Calculated properties

## rock-salt CdTe (#225)
WC results
remark: doubtful
density of states within about 0.4 eV of the Fermi energy: 0.384 states/eV per atom

## NiCoPd$_{2}$Ge$_{2}$Si$_{2}$ (#6), (1+1) SL
r2SCAN meta-GGA results
density of states within about 0.4 eV of the Fermi energy: 0.283 states/eV per atom

## ordered Hf$_{0.5}$Ti$_{0.5}$Si (#65)
optB86b-vdW results
density of states within about 0.4 eV of the Fermi energy: 0.572 states/eV per atom

## TaNbW2C2N2 (Pm), 2 + 2 superlattice
DFT (PBEsol) results
density of states within about 0.4 eV of the Fermi energy: 0.135 states/eV per atom

## Ta$_{2}$Zr$_{2}$C$_{2}$PN (#123), (3+3) SL
DFT (PBEsol) results
density of states within about 0.4 eV of the Fermi energy: 0.372 states/eV per atom

## PdPt$_{3}$Si$_{2}$Ge$_{2}$ (#6), (1+1) SL
r2SCAN meta-GGA results
density of states within about 0.4 eV of the Fermi energy: 0.247 states/eV per atom

## TiTaMo (Imma)
WC results
density of states within about 0.4 eV of the Fermi energy: 0.785 states/eV per atom

## ordered W$_{0.5}$Mo$_{0.5}$Ru$_{3}$ (#187)
DFT (PBE) results
density of states within about 0.4 eV of the Fermi energy: 0.984 states/eV per atom

## VCo2Sn (Fm-3m)
DFT (PBEsol) results
remark: doubtful
density of states within about 0.4 eV of the Fermi energy: 0.932 states/eV per atom
spin polarisation near the Fermi level: 39.58 %

## InAgCu$_{2}$ (#123)
DFT (PBE) results
density of states within about 0.4 eV of the Fermi energy: 0.268 states/eV per atom

## PbSnSi$_{2}$CGe$_{3}$ (#6), (2+2) SL
r2SCAN meta-GGA results
remark: doubtful
density of states within about 0.4 eV of the Fermi energy: 0.184 states/eV per atom

## fcc Ca (Fm-3m)
revPBE+D3(BJ) results
density of states within about 0.4 eV of the Fermi energy: 1.154 states/eV per atom

## SrGa2 (I41/amd)
DFT (PBE) results
density of states within about 0.4 eV of the Fermi energy: 0.575 states/eV per atom

## ordered ScTa$_{0.5}$Nb$_{0.5}$RuFe (#99), (1+1) SL
DFT (PBEsol) results
density of states within about 0.4 eV of the Fermi energy: 0.468 states/eV per atom
spin polarisation near the Fermi level: 11.16 %
largest single-site spin moment (m$_{max}$): 0.219 μ_B

## PtIr (#164), (4+4) SL
WC results
density of states within about 0.4 eV of the Fermi energy: 1.385 states/eV per atom

## Cu$_{2}$NiCo (#10), (1+1) SL
DFT (PBE) results
density of states within about 0.4 eV of the Fermi energy: 0.856 states/eV per atom
spin polarisation near the Fermi level: -57.42 %
largest single-site spin moment (m$_{max}$): 1.701 μ_B

## BaCaNb2O6 (Amm2)
DFT (PBE) results
remark: doubtful
density of states within about 0.4 eV of the Fermi energy: 0.257 states/eV per atom

## Mo$_{2}$TiHfCN$_{3}$ (#156), (2+2) SL
DFT (PBE) results
remark: doubtful
density of states within about 0.4 eV of the Fermi energy: 0.634 states/eV per atom

## TiMoSSe2Te (Pm), 2 + 2 superlattice
r2SCAN+D3(BJ) results
density of states within about 0.4 eV of the Fermi energy: 0.314 states/eV per atom

## IrAlCu$_{2}$Ni$_{2}$Mo$_{2}$ (#47), (1+1) SL
DFT-LDA results
density of states within about 0.4 eV of the Fermi energy: 1.007 states/eV per atom

## TaNbC2 (Pmma)
WC results
density of states within about 0.4 eV of the Fermi energy: 0.426 states/eV per atom

## AgMgLi$_{2}$ (#123), (1+1) SL
r2SCAN meta-GGA results
density of states within about 0.4 eV of the Fermi energy: 0.323 states/eV per atom
modulus of rigidity (Hill average): 14.12 GPa
Young's modulus E in the Hill approximation: 37.32 GPa
ν$_{H}$: 0.322

## AlInB2Sb4 (P-4m2), 2 + 2 superlattice
DFT (PBEsol) results
density of states within about 0.4 eV of the Fermi energy: 0.133 states/eV per atom

## ordered ZrTa$_{0.5}$Nb$_{0.5}$N$_{2}$ (#11), (2+2) SL
WC results
density of states within about 0.4 eV of the Fermi energy: 0.349 states/eV per atom

## CoNiSi2Ge2 (P4mm), 1 + 1 superlattice
AM05 results
density of states within about 0.4 eV of the Fermi energy: 0.261 states/eV per atom

## MoSiC2 (P63mc)
LAK results
density of states within about 0.4 eV of the Fermi energy: 0.390 states/eV per atom

## In$_{2}$Au$_{3}$Ag$_{3}$ (#187)
r2SCAN+D3(BJ) results
remark: doubtful: the average over energy may be far from the value at the Fermi level itself, and can even change the other way
density of states within about 0.4 eV of the Fermi energy: 0.302 states/eV per atom

## Pd
r2SCAN meta-GGA results
remark: doubtful
density of states within about 0.4 eV of the Fermi energy: 1.549 states/eV per atom

## Cu
r2SCAN meta-GGA results
density of states within about 0.4 eV of the Fermi energy: 0.290 states/eV per atom

## Ir
rSCAN results
density of states within about 0.4 eV of the Fermi energy: 0.924 states/eV per atom

## Sr2Pd4As2SbP (P4mm), 1 + 1 superlattice
DFT-LDA results
density of states within about 0.4 eV of the Fermi energy: 0.444 states/eV per atom

## ZrLu (#164), (2+2) SL
DFT (PBE) results
density of states within about 0.4 eV of the Fermi energy: 1.298 states/eV per atom